DFT results

- O vacancy near the interface of SiO2 on Si3N4 (model 2), a-SiO2 side, 2.2 Å from interface 1, site with 2 Si nearest neighbors: r2SCAN (remark: one site in one model; the same calculation in HSE06 missed its lab check) U_eff (q = +1) -0.32 eV, U_eff (q = 0) 4.09 eV
- tetragonal zirconium trialuminide [I4/mmm], Al vacancy neighboring the C interstitial (V_Al–C_i), vacancy on the 4d Al site, in a hole beside the vacant site, D023 structure: RPBE (remark: not checked against measurements) formation energy relative to the most stable C site in the extreme Al-rich limit, where a native defect has zero formation energy 1.84 eV, formation energy relative to the most stable C site in the extreme Zr-rich limit, where a native defect has zero formation energy 0.99 eV, formation energy relative to the most stable C site, at the midpoint of the chemical potential range 1.40 eV
- fluorinated wurtzite-phase ZnO(10-10) carrying 11.9 F/nm², I atom (bonded to 2 Zn of the surface) of reacted SiH2I2 (split into FH2ISi (with F from the slab, with no bond to the surface) and I (on Zn)), θ = 0.75 nm⁻²: PBEsol ΔSCF on r2SCAN+rVV10 geometries (remark: not checked against measurements; the surface is metastable, as it has a lower form; other products may be lower) I 3d5/2 core-level shift (CLS) from the line of I bound to Si in gas-phase SiH2I2 -0.14 eV
- a-In–Ga–Zn–O with cation ratio In:Ga:Zn = 2:1:3, Zn atom (bonded to 3 O; to 4 O without the defect; 2.11 Å from the defect) at an O vacancy (charge 0; the missing O was bonded to 2 In and 2 Zn; nearest metals In at 1.3 Å, Zn at 2.1 Å, In at 2.4 Å, Zn at 3.1 Å and Zn at 3.1 Å): HSE06 on r2SCAN geometries (remark: such values missed their lab check; a learned potential made the glass) ⁶⁷Zn quadrupolar coupling constant C_Q 14.7 MHz
- surface obtained by adding 1.6 HF units per nm² to clean Ge(100) with p(2×2) dimer buckling, recoil ejection of F from the surface, single recoil event of 5.227 eV, outermost F knocked outward at 0° to the surface normal, 1 F-Ge bond to the substrate, 1.28 nm² supercell at 0 K: r2SCAN molecular dynamics peak pull-back force F_max(F) 3.15 eV/Å, upward displacement of the F atom at maximum force 0.45 Å, polar emission angle as the F comes clear of the surface 14 °, in-plane Ek of the F recoil as it escapes the surface 0.05 eV, slab kinetic energy as the F atom clears the surface 0.11 eV, largest displacement of any substrate atom when the fluorine atom breaks free of the surface 0.32 Å
- gas-phase dissociative ionization e⁻ + Co(vtms)(CO)(NO) → Co(CO)(NO) + SiMe3(vinyl)⁺ + 2 e⁻, vtms: vinyltrimethylsilane: B2GP-PLYP-D3(BJ)//ωB97X-D3(BJ) (remark: not checked against measurements) thermodynamic energy threshold E_thr at 0 K 10.65 eV
- 4H-silicon carbide, Ti dopant on a Si site neighboring a Mg dopant on a Si site (Ti_Si–Mg_Si), energetically preferred configuration in each charge state: HSE06 (remark: not checked against measurements) (−/2−) charge transition level above the VBM 1.14 eV, pressure coefficient of ε(-1/-2) − EV 2 meV/GPa, ∂(E_CBM − ε(-1/-2))/∂P 0 meV/GPa
- Si-C oxidation in Si(OH)F2-CH2SiH3 (SiC or SiCO cluster model) by H2O2, aqueous, multistep oxidation in 1 M etchant with 3 extra explicit solvent waters: ωB97M-V/C-PCM//B3LYP-D4 (remark: this method missed its lab check) Gibbs free energy of association of the separated reactants into the reactant complex at 25 °C 24.3 kJ mol⁻¹, Gibbs free energy of the intermediate (adduct) relative to the separated reactants at 25 °C 68.0 kJ mol⁻¹, Gibbs energy ΔG of the post-reactive complex relative to the reactants at infinite separation (25 °C) -300.0 kJ mol⁻¹
- substitutional Cl on the O site in amorphous In-Ga-O (In:Ga = 1:1), average over sites: HSE06 + transition-state theory with r2SCAN prefactors (remark: a learned potential made the glass; not checked against measurements; a lower hop is often missed; one hop doesn't show how mobile it is) log₁₀(k/s⁻¹) for the lowest-barrier Cl hop to another site, q = +1, 100 °C -13.7, log₁₀(k/s⁻¹) for the lowest-barrier Cl hop to another site, q = +1, 250 °C -6.1, log₁₀(k/s⁻¹) for the lowest-barrier Cl hop to another site, q = +1, 400 °C -1.9
- interstitial-type O defect near the boundary of non-crystalline HfO2 on non-crystalline InGaZnO4, InGaZnO4 (amorphous), 5.9 Å in from interface 2, first coordination shell 1 In + 1 O + 1 Zn at defect charge 0 vs. 1 Ga + 1 In + 1 Zn at -2: HISS (remark: one site in one model; its depth differs with its charge; the same calculation in HSE06 missed its lab check) U_eff (q = -1) -1.31 eV
- gas-phase dissociation AlMe2(iPr-amd)⁺ → AlMe(iPr-amd) + CH3⁺, iPr-amd: N,N'-diisopropylacetamidinato: ωB97M-V//ωB97X-D3(BJ) (remark: not checked against measurements) fragmentation energy at 0 K 6.05 eV
- Ru(0001), with a quarter layer of O in hcp hollows (2×2), band of the skeletal bend at CH bonded to two C and Pt (mixed with the symmetric Pt-C stretch of CH3 bonded to Pt; the higher in wavenumber of 2 such; one mode per cell) at the reacting site after the step Pt(MeCp)Me3 → Pt(MeCp)Me2* + Me*, 1.0 nm² cell: r2SCAN+rVV10 (remark: such values missed their lab check in r2SCAN+rVV10; the product may have lower forms) harmonic vibrational wavenumber ν̃ 560 1/cm, ν̃_harm with H replaced by ²H 507 1/cm
- solid Cu(hfac)2(C5H6N2) (C5H6N2 has SMILES Cc1ccncn1), molecular solid, I41/a, 8 f.u. per primitive cell: rev-vdW-DF2 calculated density 1.948 g/cc, lattice constant a 18.754 Å, lattice constant c 22.177 Å
- amorphous Ga2O3, Ga atom (neighbours O at 1.90, 1.93, 2.04, 2.05, 2.10 and 2.12 Å; nearest metal Ga at 2.87 Å; 2.66 Å from the defect) at interstitial H (charge +1; as a hydroxyl; nearest metals Ga at 2.3 Å, Ga at 2.6 Å, Ga at 2.7 Å, Ga at 2.7 Å and Ga at 2.9 Å): HSE06 on r2SCAN geometries (remark: such values missed their lab check; a learned potential made the glass) ⁷¹Ga quadrupolar coupling constant C_Q 9.4 MHz, asymmetry parameter of the nuclear quadrupole interaction 0.76
- ALD surface step N2H4* + F* → NH2NH* + HF* on Ir(211) with 12.8 nm⁻² of preadsorbed F, periodic surface cell of 1.09 square nanometres: harmonic transition-state theory on r2SCAN+rVV10//rev-vdW-DF2 (remark: the same calculation in rev-vdW-DF2 missed its lab check on clean surfaces' barriers; the layer rearranges into a higher form than its reference, and a lower one may exist; an adsorbed state may be short-lived) log10 kb (s⁻¹ per site, unit coverages) at 300 °C 7.1
- zinc-blende indium phosphide [F-43m], P-on-In antisite defect neighboring a Mg dopant on an In site (P_In–Mg_In), defect charge 0, electron spin 1/2, point symmetry ~C1: r2SCAN on HSE06 geometries combined contribution of all indium atoms to the net spin magnetisation 0.13 electrons, combined contribution of all magnesium atoms to the net spin magnetisation 0.00 electrons, combined contribution of all phosphorus atoms to the net spin magnetisation 0.87 electrons